Simulation summary

| Formula | Case | Functional | Remark | Result |
|---|---|---|---|---|
| silicon (100) surface in the 2×1 reconstruction with one hydrogen atom at each end of every dimer | etch step (*Si)2(*SiH)SiF + HF(g) → (*Si)(*SiH)SiF2 + *SiH (HF breaking the Si-Si back bond; doped with As; As in place of a subsurface Si, two bonds from the site), 1.18 nm² slab model | rev-vdW-DF2//r2SCAN+rVV10 | not checked against measurements; a state is metallic, and so sensitive to the k-mesh; for very heavy doping, and the dopant's effect is uncertain by about 0.1 eV | reaction energy (from the separated reactants to the product) -0.63 eV |
| InGaZnO4 (amorphous) | Zn atom (neighbours O at 1.93, 1.97, 2.05 and 2.11 Å; H at 1.73 Å; nearest metal In at 3.16 Å; 1.73 Å from the defect) at interstitial H (charge 0; as H on metal; nearest metals Zn at 1.7 Å, Zn at 2.7 Å, Zn at 2.8 Å, Ga at 2.9 Å and Zn at 3.0 Å) | HSE06 on r2SCAN geometries | a learned potential made the glass; this form is never the stable one in HSE06 | net s spin on the atom (in its PAW sphere) 0.003 electrons; net p spin on the atom (in its PAW sphere) 0.013 electrons; net d spin on the atom (in its PAW sphere) 0.071 electrons |